Computed values

the Σ3 (11 11 -1)/(115)[1-10] asymmetric tilt grain boundary in fcc Ir was studied in PBEsol + Landauer transport (remark: the same calculation in r2SCAN missed its lab check; may include another fault beside the boundary), where its RA equals 0.325 fΩ m², its average probability that an electron coming from the (11 11 -1) grain is reflected equals 39.4 %, its average probability that an electron coming from the (115) grain is reflected equals 40.3 % and its Landauer G/A equals 1.227 ×10¹⁵ S/m².
Er at the Sb position (Er_Sb) in orthorhombic Sb2Se3 [#62] (substitutional on Wyckoff letter c (multiplicity 4), selenium coordination number 6, mean neighbour distance 2.95 Å) was studied in r²SCAN+rVV10 with HSE06 band edges (remark: a charge may not be stable), where its upper limit of the stable charge-state range equals 2 e and its lower end of the stable charge-state range equals -2 e.
Within PBE0-D3(BJ)//ωB97X-D3(BJ), Mg(OH)⁺ formation from gas-phase MgH(OH) (e⁻ + MgH(OH) → Mg(OH)⁺ + H + 2e⁻) (remark: not checked against measurements) is found to have a thermodynamic energy threshold E_thr at 0 K of 10.33 eV.
vacancy-compensated Ca-doped Hf0.5Zr0.5O2 (monoclinic, P21/c) with 3.12% Ca on cation sites and 1.56% vacancies on O sites (in-plane lattice fixed to the polar phase's (001) plane at -1% biaxial strain, most stable orientation of this phase, one Zr16Hf15CaO63 special quasirandom structure) was studied in r²SCAN+rVV10, where its lattice angle β equals 98.3 °, its volume per cation site equals 34.18 Å3 and its in-plane film stress, averaged over the two in-plane directions (tensile > 0) equals -5.3 GPa.
a tetragonal P4mm PbTiO3(001) ferroelectric capacitor with Pt(001) electrodes under short-circuit boundary conditions (17 cation planes thick, ending in PbO, fcc Pt strained to fit the film, abrupt single-domain model, with Sr in place of all the outermost cations at its top interface, polarized away from the top interface, planes counted from the interface that the polarization points away from) was studied in r²SCAN+rVV10 (remark: not checked against measurements), where its mean net Bader charge on the cations of cation layer 13 equals 1.43 e, its mean net Bader charge on the cations of cation layer 14 equals 2.29 e, its mean net Bader charge on the cations of cation layer 15 equals 1.43 e, its mean net Bader charge on the cations of cation layer 16 equals 2.29 e and its mean net Bader charge on the cations of cation layer 17 equals 1.18 e.
an isolated neutral Br–Mo atom pair (putative electronic ground state) was studied in scalar-relativistic r²SCAN, where its energy of the next electron configuration found above the lowest at 1 Å separation equals 0.15 eV, its energy of the next electron configuration found above the lowest at 1.1 Å separation equals 0.34 eV, its energy of the next electron configuration found above the lowest at 1.2 Å separation equals 0.50 eV, its energy of the next electron configuration found above the lowest at 1.3 Å separation equals 0.49 eV, its energy of the next electron configuration found above the lowest at 1.4 Å separation equals 0.25 eV and its energy of the next electron configuration found above the lowest at 1.5 Å separation equals 0.04 eV.
P on Si's site next to a vacancy of O in α-quartz SiO2 [P3221] (in its lowest form at each charge) was studied in HSE06 (remark: the supercell may bias an open shell's anisotropy; not checked against measurements), where its minimum principal component of the elastic dipole tensor for q = 0 (positive = expansive) equals -5.1 eV, its P2 (q = 0), elastic dipole tensor eigenvalue with P1 ≤ P2 ≤ P3 (positive for expansion) equals -1.7 eV and its maximum eigenvalue of the elastic dipole tensor Pij for q = 0 (positive = expansive) equals 2.6 eV.
the aqueous cleavage of the Si-N bond of SiF3-N(SiH3)2 (a cluster model of silicon nitride) by water (helped by NH4⁺) (plus 3 explicit H2O, etchant conc. 1 M, proceeding associatively) was studied in r²SCAN-D4/SMD//B3LYP-D4 (remark: this method missed its lab check), where its ΔG(TS4) vs. separated reactants (Si–N cleavage, 25 °C) equals 15.0 kJ mol⁻¹ and its free energy of the product complex with respect to the isolated reactants at 25 °C equals -20.5 kJ mol⁻¹.